DFT results

FeRh5Ga4 (P4/mmm, No. 123), (110) facet, 8.4-Å-thick slab | r2SCAN+rVV10 | calculated electronic band gap 0.00 eV
Cs2MoOCl5 (I4mm, No. 107), (100) facet, 14.3-Å-thick slab | DFT (PBEsol) | calculated electronic band gap 0.53 eV
scheelite-type LiScF4, (001) facet, 5.0-Å-thick slab | DFT (r2SCAN) | calculated electronic band gap 7.39 eV
ScPtIn2 (Cmcm), (001) surface, 15.1 Å film | HSEsol | calculated electronic band gap 0.00 eV
BaAu3Ge (P4/nmm, No. 129) | DFT (r2SCAN) | calculated electronic band gap 0.00 eV
Mg4PtPdGe2 (P-6m2), (11-20) surface, 6.6 Å film | hybrid DFT (HSE06) | calculated electronic band gap 0.00 eV
Sc2Fe3Cu (P63/mmc), (10-10) surface, 8.3 Å film | hybrid DFT (HSE06) | calculated electronic band gap 0.00 eV
Ca3SnPb2Hg3O6Cl6 (Cm, No. 8) | DFT (r2SCAN) | calculated electronic band gap 2.63 eV
NiPo (P63/mmc), (10-10) surface, 3.6 Å film | DFT (PBEsol) | calculated electronic band gap 0.00 eV
ordered Cd0.2Zn0.8Te (I-4, No. 82), (100) facet, 9.7-Å-thick slab | hybrid DFT (HSE06) | calculated electronic band gap 2.14 eV
Pd5SnSe2 (I4/mmm, No. 139), atomically thin sheet, layer count 1 | rev-vdW-DF2 | calculated electronic band gap 0.00 eV
V8Au (I4/mmm, No. 139), (101) facet, 8.7-Å-thick slab | hybrid DFT (HSE06) | calculated electronic band gap 0.00 eV